First-principles data

HSE06-D3(BJ)//r²SCAN+rVV10 predicts that the reaction Al* + 3 F* + Si(CH3)3(OCH3)(g) → Al vacancy + AlF2(OCH3)(g) + SiF(CH3)3(g) at a top Al atom (originally bonded to 4 F and 2 O) on AlOF (amorphous) (in a rebuilt form of the surface, 1.39 nm² cell) (remark: r2SCAN+rVV10 missed its lab check on which materials etch; one site of one small amorphous model) has a ΔE_overall per atom removed of 5.22 eV.